Au (110) (Fm3̄m) on an InP (110) (F4̄3m) substrate / r2SCAN+rVV10 / shortest film–substrate distance: 2.34 Å / interfacial dipole energy: 0.41 eV
ScVO₄ (101) (I4₁/amd) on top of AlInAs₂ (112) (P4̄m2) [zincblende (110)] / r2SCAN+rVV10 with HSE06 band edges / VBO (ScVO₄ relative to AlInAs₂): -3.44 eV / CBO (ScVO₄ relative to AlInAs₂): -0.70 eV
Fm-3m K2PdCl6(100) on Pnma CaSc2O4(001) / r2SCAN+rVV10 / work of separation per unit area: 0.34 J/m2 / shortest film–substrate distance: 2.59 Å / interfacial dipole energy: -0.59 eV
Mg (0001)–rock salt-type HfC (001) interface / r2SCAN+rVV10 / interface separation energy: 1.64 J/m2 / effective work of adhesion min(W_sep, 2γ_metal): 1.33 J/m2 / equilibrium contact angle: 0 ° / interfacial separation: 2.37 Å